Relaxed structures from a DFT study of the reaction AsH3(g) → AsH2* + H* (dissociative adsorption; AsH2 goes to the Ga atom and H to the As atom) at two bonded surface atoms (bare Ga and bare As) on clean GaAs(110), strained by +1.5% in its plane

They can include metastable forms and reference structures, such as a clean host or a free molecule. Learned potentials proposed many of the starting structures, and made any amorphous part.

A slab (As31Ga30H15), relaxed in r2SCAN+rVV10 with the first 24 atoms held:
76
Lattice="12.1603 0 0 0 11.4648 0 0 0 25" pbc="T T F"
H 0 0.535 6.032
H 4.053 0.535 6.032
H 8.107 0.535 6.032
H 2.027 3.788 6
H 6.08 3.788 6
H 10.134 3.788 6
H 0 6.267 6.032
H 4.053 6.267 6.032
H 8.107 6.267 6.032
H 2.027 9.52 6
H 6.08 9.52 6
H 10.134 9.52 6
As 0 1.433 7.271
As 4.053 1.433 7.271
As 8.107 1.433 7.271
Ga 2.027 2.866 7.271
Ga 6.08 2.866 7.271
Ga 10.134 2.866 7.271
As 0 7.165 7.271
As 4.053 7.165 7.271
As 8.107 7.165 7.271
Ga 2.027 8.599 7.271
Ga 6.08 8.599 7.271
Ga 10.134 8.599 7.271
Ga -0.001 5.649 9.216
Ga 4.057 5.65 9.216
Ga 8.104 5.65 9.216
Ga 0 11.385 9.219
Ga 4.052 11.386 9.22
Ga 8.108 11.386 9.221
As 2.027 4.236 9.271
As 6.08 4.232 9.27
As 10.133 4.236 9.271
As 2.026 9.969 9.27
As 6.08 9.971 9.269
As 10.134 9.969 9.27
As 0.001 1.351 11.224
As 4.053 1.352 11.224
As 8.107 1.353 11.225
Ga 2.028 2.777 11.226
Ga 6.081 2.776 11.226
Ga 10.133 2.777 11.226
As 4.054 7.084 11.219
As 8.105 7.083 11.221
As 12.159 7.078 11.222
Ga 2.024 8.504 11.219
Ga 6.081 8.514 11.224
Ga 10.133 8.506 11.221
As 6.079 4.234 13.196
As 10.13 4.25 13.213
As 2.031 4.25 13.214
As 2.03 9.981 13.197
As 6.082 10.002 13.201
As 10.129 9.988 13.198
Ga 0 5.663 13.264
Ga 4.068 5.663 13.254
Ga 8.093 5.662 13.258
Ga 0.001 11.396 13.263
Ga 4.048 11.412 13.271
Ga 8.11 11.423 13.28
Ga 2.024 2.369 14.74
Ga 10.128 2.374 14.744
Ga 2.023 8.115 14.729
Ga 6.086 8.131 14.722
Ga 10.147 8.122 14.727
Ga 6.07 2.508 14.916
As 4.041 1.186 15.387
As 8.107 1.202 15.398
As 12.157 1.193 15.387
As 0.003 6.929 15.391
As 4.063 6.945 15.374
As 8.112 6.95 15.375
As 5.941 3.856 17.16
H 6.839 5 17.542
H 4.628 4.442 17.592
H 6.186 2.968 18.35

A slab (As31Ga30H15), relaxed in r2SCAN+rVV10 with the first 24 atoms held:
76
Lattice="12.1603 0 0 0 11.4648 0 0 0 25" pbc="T T F"
H 0 0.535 6.032
H 4.053 0.535 6.032
H 8.107 0.535 6.032
H 2.027 3.788 6
H 6.08 3.788 6
H 10.134 3.788 6
H 0 6.267 6.032
H 4.053 6.267 6.032
H 8.107 6.267 6.032
H 2.027 9.52 6
H 6.08 9.52 6
H 10.134 9.52 6
As 0 1.433 7.271
As 4.053 1.433 7.271
As 8.107 1.433 7.271
Ga 2.027 2.866 7.271
Ga 6.08 2.866 7.271
Ga 10.134 2.866 7.271
As 0 7.165 7.271
As 4.053 7.165 7.271
As 8.107 7.165 7.271
Ga 2.027 8.599 7.271
Ga 6.08 8.599 7.271
Ga 10.134 8.599 7.271
Ga -0.001 5.649 9.217
Ga 4.058 5.65 9.216
Ga 8.104 5.65 9.216
Ga 0.001 11.385 9.219
Ga 4.053 11.386 9.22
Ga 8.108 11.386 9.22
As 2.027 4.236 9.271
As 6.08 4.232 9.27
As 10.133 4.236 9.272
As 2.026 9.969 9.269
As 6.081 9.971 9.269
As 10.134 9.968 9.27
As 0.002 1.351 11.223
As 4.054 1.351 11.224
As 8.108 1.352 11.225
Ga 2.029 2.777 11.225
Ga 6.081 2.775 11.224
Ga 10.134 2.777 11.226
As 4.054 7.086 11.217
As 8.105 7.083 11.222
As 12.158 7.079 11.222
Ga 2.023 8.504 11.218
Ga 6.081 8.514 11.223
Ga 10.132 8.507 11.221
As 2.031 4.249 13.213
As 6.079 4.233 13.194
As 10.13 4.25 13.214
As 2.03 9.979 13.198
As 6.082 10.002 13.202
As 10.129 9.993 13.197
Ga 0.001 5.663 13.264
Ga 4.069 5.662 13.25
Ga 8.094 5.662 13.258
Ga 0.002 11.396 13.262
Ga 4.048 11.412 13.271
Ga 8.108 11.427 13.282
Ga 2.023 2.369 14.739
Ga 10.126 2.374 14.744
Ga 2.026 8.112 14.729
Ga 6.089 8.131 14.722
Ga 10.154 8.126 14.724
Ga 6.063 2.514 14.921
As 4.039 1.185 15.385
As 8.102 1.207 15.4
As 12.155 1.193 15.386
As 0.005 6.93 15.391
As 4.067 6.94 15.373
As 8.119 6.955 15.372
As 5.923 3.923 17.142
H 6.589 5.255 17.351
H 4.57 4.243 17.709
H 6.484 3.203 18.34

A slab (As31Ga30H15), relaxed in r2SCAN+rVV10 with the first 24 atoms held:
76
Lattice="12.1603 0 0 0 11.4648 0 0 0 25" pbc="T T F"
H 0 0.535 6.032
H 4.053 0.535 6.032
H 8.107 0.535 6.032
H 2.027 3.788 6
H 6.08 3.788 6
H 10.134 3.788 6
H 0 6.267 6.032
H 4.053 6.267 6.032
H 8.107 6.267 6.032
H 2.027 9.52 6
H 6.08 9.52 6
H 10.134 9.52 6
As 0 1.433 7.271
As 4.053 1.433 7.271
As 8.107 1.433 7.271
Ga 2.027 2.866 7.271
Ga 6.08 2.866 7.271
Ga 10.134 2.866 7.271
As 0 7.165 7.271
As 4.053 7.165 7.271
As 8.107 7.165 7.271
Ga 2.027 8.599 7.271
Ga 6.08 8.599 7.271
Ga 10.134 8.599 7.271
Ga 0 5.651 9.218
Ga 4.054 5.652 9.218
Ga 8.106 5.652 9.218
Ga 0 11.385 9.219
Ga 4.053 11.385 9.219
Ga 8.108 11.384 9.218
As 2.027 4.236 9.271
As 6.08 4.236 9.268
As 10.134 4.236 9.271
As 2.026 9.968 9.271
As 6.08 9.969 9.27
As 10.134 9.968 9.27
As 8.108 1.349 11.222
As 0 1.351 11.224
As 4.052 1.35 11.224
Ga 2.027 2.777 11.225
Ga 6.08 2.772 11.216
Ga 10.133 2.777 11.225
As 0.001 7.081 11.223
As 4.054 7.083 11.223
As 8.106 7.084 11.223
Ga 2.027 8.509 11.224
Ga 6.079 8.511 11.225
Ga 10.135 8.507 11.222
As 6.08 4.245 13.188
As 2.028 4.252 13.209
As 10.131 4.252 13.211
As 2.029 9.986 13.206
As 6.078 9.993 13.205
As 10.134 9.984 13.202
Ga -0.001 5.668 13.268
Ga 4.059 5.668 13.266
Ga 8.101 5.669 13.266
Ga 0.001 11.401 13.267
Ga 4.051 11.414 13.277
Ga 8.11 11.406 13.268
Ga 2.027 2.381 14.742
Ga 10.134 2.377 14.74
Ga 2.025 8.113 14.733
Ga 6.077 8.121 14.73
Ga 10.137 8.115 14.733
Ga 6.081 2.426 14.795
As 0.001 1.198 15.392
As 4.051 1.205 15.399
As 8.111 1.193 15.387
As 0 6.931 15.393
As 4.055 6.935 15.389
As 8.103 6.943 15.387
H 6.396 4.017 16.256
As 6.651 4.02 17.772
H 5.947 2.683 17.94
H 5.355 4.779 18.001
